First-principles data

r2SCAN meta-GGA predicts that AlCr<sub>3</sub>VS<sub>8</sub> (aluminum chromium vanadium sulfide) (space group R3m, rhombohedral) has a nearest-neighbour Al–S distance of 2.26 Å, a nearest-neighbour V–S distance of 2.26 Å and a nearest-neighbour Cr–S distance of 2.34 Å.
r2SCAN+rVV10 predicts that C<sub>3</sub>H<sub>10</sub>Cl<sub>5</sub>Hg<sub>2</sub>N (space group P-1, triclinic) has a nearest-neighbour N–H distance of 1.03 Å, a nearest-neighbour H–C distance of 1.09 Å and a nearest-neighbour Hg–Cl distance of 2.34 Å.
r2SCAN+rVV10 predicts that NdYbSe3 (space group Cmcm) has a nearest-neighbour Yb–Se distance of 2.73 Å and a nearest-neighbour Nd–Se distance of 2.92 Å.
r2SCAN+rVV10 predicts that MgTc2O8 (space group P-3m1) has a nearest-neighbour Tc–O distance of 1.69 Å and a nearest-neighbour Mg–O distance of 2.05 Å.
r2SCAN+U predicts that ZnMn<sub>4</sub>F<sub>10</sub> (zinc manganese fluoride) (space group R-3m, rhombohedral) has a nearest-neighbour Zn–F distance of 2.10 Å and a nearest-neighbour Mn–F distance of 2.19 Å.
r2SCAN+rVV10 predicts that C<sub>9</sub>H<sub>24</sub>Al<sub>2</sub>N<sub>2</sub> (space group P2/c, monoclinic) has a nearest-neighbour H–C distance of 1.09 Å, a nearest-neighbour N–C distance of 1.47 Å and a nearest-neighbour Al–C distance of 1.97 Å.
r2SCAN meta-GGA predicts that La<sub>6</sub>AgSi<sub>2</sub> (lanthanum silver silicide) (space group Immm, orthorhombic) has a Si–Si nearest-neighbor distance of 2.39 Å, a nearest-neighbour La–Si distance of 3.06 Å and a nearest-neighbour La–Ag distance of 3.23 Å.
r2SCAN+rVV10 predicts that AgAlCl5 (space group C2/c) has a nearest-neighbour Al–Cl distance of 2.12 Å and a nearest-neighbour Ag–Cl distance of 2.42 Å.
r2SCAN meta-GGA gives ZrTi<sub>2</sub>Ni<sub>9</sub> intermetallic (space group R-3m, rhombohedral) a Ni–Ni nearest-neighbor distance of 2.44 Å, a nearest-neighbour Ti–Ni distance of 2.53 Å and a nearest-neighbour Zr–Ni distance of 2.56 Å.
r2SCAN+rVV10 gives Cs2RbTaTe4 (space group I-42m) a nearest-neighbour Ta–Te distance of 2.62 Å, a nearest-neighbour Rb–Te distance of 3.55 Å and a nearest-neighbour Cs–Te distance of 3.71 Å.
r2SCAN meta-GGA predicts that BaPd2Sn2 (space group P4/nmm) has a nearest-neighbour Pd–Sn distance of 2.69 Å and a nearest-neighbour Ba–Pd distance of 3.58 Å.
r2SCAN meta-GGA gives alpha-Mn-type Ti<sub>5</sub>Re<sub>24</sub> a Re–Re nearest-neighbor distance of 2.48 Å and a nearest-neighbour Ti–Re distance of 2.70 Å.
r2SCAN+U gives V<sub>2</sub>(PO<sub>4</sub>)<sub>3</sub> (space group P-1, triclinic) a nearest-neighbour P–O distance of 1.51 Å and a nearest-neighbour V–O distance of 1.81 Å.
r2SCAN meta-GGA predicts that La<sub>3</sub>NpO<sub>8</sub> (lanthanum neptunium oxide) (space group Cmcm, orthorhombic) has a nearest-neighbour Np–O distance of 1.98 Å and a nearest-neighbour La–O distance of 2.36 Å.
r2SCAN meta-GGA predicts that Sr<sub>3</sub>Zn<sub>2</sub>Sn<sub>4</sub> intermetallic (space group C2/m, monoclinic) has a nearest-neighbour Zn–Sn distance of 2.60 Å, a nearest-neighbour Sr–Sn distance of 3.39 Å and a nearest-neighbour Sr–Zn distance of 3.41 Å.
r2SCAN meta-GGA gives Cs4TlAg3F12 (space group Im-3m) a nearest-neighbour Tl–F distance of 2.16 Å, a nearest-neighbour Ag–F distance of 2.25 Å and a nearest-neighbour Cs–F distance of 3.18 Å.